Computed values

Within r²SCAN, an O atom (bonded to 2 In and 1 Ga at 1.83 to 2.19 Å) in a-InGaZnO (In:Ga:Zn = 10:1:1) (defect-free, quenched sample 7) (remark: such values missed their lab check; a learned potential made the glass) is found to have a quadrupole coupling C_Q of ¹⁷O of 5.13 MHz and a field-gradient asymmetry η of 0.69.
Within HSE06 on r²SCAN geometries, an O atom (bonded to 2 In and 2 Zn; 1.93 Å from the defect) at interstitial H (charge -1; as a hydroxyl; nearest metals Zn at 2.5 Å, Zn at 2.6 Å, Zn at 2.7 Å, Zn at 2.7 Å and Zn at 2.8 Å) in amorphous InZnO_x (In/Zn = 1/3) (remark: such values missed their lab check; a learned potential made the glass; it may ionize in a larger cell; metals trap two of the electrons, and in HSE06 such forms are almost never as stable as charge +1; includes a lasting rearrangement of the glass) is found to have a quadrupole coupling C_Q of ¹⁷O of 3.32 MHz.
An O atom (bonded to 1 In and 2 Ga; 2.81 Å from the defect) at an O vacancy (charge 0; the missing O was bonded to 1 In and 2 Ga; nearest metals Ga at 1.5 Å, Ga at 1.7 Å, In at 2.7 Å, Ga at 3.3 Å and Zn at 3.6 Å) in a-InGaZnO (In:Ga:Zn = 3:2:1) was studied in LAK on r²SCAN geometries (remark: such values missed their lab check; a learned potential made the glass), where its quadrupole coupling C_Q of ¹⁷O equals 4.73 MHz.
Within HSE06 on r²SCAN geometries, an O atom (bonded to 4 In; 2.78 Å from the defect) at an O vacancy holding two H (charge 0; as two H on metals; the missing O was bonded to 4 In; nearest metals In at 1.9 Å, In at 2.1 Å, In at 2.4 Å, In at 2.6 Å and In at 3.4 Å) in amorphous InZnO_x (In/Zn = 2/1) (remark: such values missed their lab check; a learned potential made the glass) is found to have a quadrupole coupling C_Q of ¹⁷O of -2.68 MHz.
An O atom (bonded to 2 Ga and 2 Zn; 2.64 Å from the defect) at an O vacancy holding one H (charge -1; as H on metal; the missing O was bonded to 2 Ga and 1 Zn; nearest metals Ga at 1.8 Å, Ga at 1.8 Å, Zn at 2.4 Å, Zn at 3.0 Å and Zn at 3.3 Å) in amorphous Ga-Zn oxide (Ga:Zn = 1:1) was studied in r²SCAN (remark: such values missed their lab check; a learned potential made the glass; metals trap two of the electrons), where its quadrupole coupling C_Q of ¹⁷O equals 4.02 MHz and its field-gradient asymmetry η equals 0.50.
An O atom (bonded to 3 Ga at 1.85 to 1.91 Å) in amorphous Ga2O3 (defect-free, quenched sample 5) was studied in HSE06 on r²SCAN geometries (remark: such values missed their lab check; a learned potential made the glass), where its quadrupole coupling C_Q of ¹⁷O equals 5.25 MHz.
An O atom (bonded to 1 Ga and 3 Zn; 2.93 Å from the defect) at an O vacancy (charge 0; the missing O was bonded to 4 Zn; nearest metals Zn at 1.7 Å, Zn at 1.8 Å, Zn at 2.0 Å, Zn at 3.1 Å and Zn at 3.3 Å) in amorphous GaZnO_x (Ga/Zn = 1/2) was studied in HSE06 on r²SCAN geometries (remark: such values missed their lab check; a learned potential made the glass), where its quadrupole coupling C_Q of ¹⁷O equals 4.26 MHz.
Within r²SCAN, an O atom (bonded to 2 In and 2 Zn; 2.90 Å from the defect) at an O vacancy holding one H (charge -1; as H on metal; the missing O was bonded to 4 Zn; nearest metals Zn at 1.9 Å, Zn at 1.9 Å, Zn at 2.0 Å, Zn at 2.5 Å and In at 3.0 Å) in amorphous InZnO_x (In/Zn = 1/5) (remark: such values missed their lab check; a learned potential made the glass; it may ionize in a larger cell; metals trap two of the electrons, and in HSE06 such forms are almost never as stable as charge +1; the sign means little, as η is near 1) is found to have a quadrupole coupling C_Q of ¹⁷O of -2.32 MHz and a field-gradient asymmetry η of 1.
An O atom (bonded to 1 In and 2 Zn; 3.15 Å from the defect) at an O vacancy holding one H (charge -1; as H on metal; the missing O was bonded to 1 Ga and 2 Zn; nearest metals Zn at 1.6 Å, Ga at 1.6 Å, Zn at 2.6 Å, Zn at 2.7 Å and Zn at 3.4 Å) in a-InGaZnO (In:Ga:Zn = 2:1:1) was studied in LAK on r²SCAN geometries (remark: such values missed their lab check; a learned potential made the glass; it may ionize in a larger cell; metals trap two of the electrons, and in HSE06 such forms are almost never as stable as charge +1), where its quadrupole coupling C_Q of ¹⁷O equals 3.69 MHz.
Within HSE06 on r²SCAN geometries, an O atom (of a hydroxyl; neighbours Ga at 1.95 Å (which has 5 O), In at 2.21 Å (5 O); H at 0.985 Å; 0.98 Å from the defect) at interstitial H (charge -1; as a hydroxyl; nearest metals Ga at 2.4 Å, Ga at 2.6 Å, In at 2.6 Å, Ga at 2.7 Å and In at 3.0 Å) in amorphous InGaO_x (In/Ga = 1/2) (remark: such values missed their lab check; a learned potential made the glass; metals trap two of the electrons, and in HSE06 such forms are almost never as stable as charge +1; the sign means little, as η is near 1) is found to have a quadrupole coupling C_Q of ¹⁷O of 5.31 MHz and a field-gradient asymmetry η of 0.88.
An O atom (bonded to 2 Ga and 1 Zn; 2.60 Å from the defect) at interstitial H (charge -1; as H on metal; nearest metals Ga at 1.5 Å, Zn at 2.3 Å, Ga at 3.1 Å, Ga at 3.2 Å and Ga at 3.2 Å) in a-InGaZnO (In:Ga:Zn = 1:2:1) was studied in HSE06 on r²SCAN geometries (remark: such values missed their lab check; a learned potential made the glass; usually not the lowest form at this charge), where its quadrupole coupling C_Q of ¹⁷O equals 4.90 MHz.
Within HSE06 on r²SCAN geometries, an O atom (bonded to 4 In; 3.17 Å from the defect) at an O vacancy (charge 0; the missing O was bonded to 4 In; nearest metals In at 2.0 Å, In at 2.1 Å, In at 2.5 Å, In at 2.7 Å and Ga at 3.4 Å) in a-InGaZnO (In:Ga:Zn = 4:1:1) (remark: such values missed their lab check; a learned potential made the glass) is found to have a quadrupole coupling C_Q of ¹⁷O of 3.07 MHz.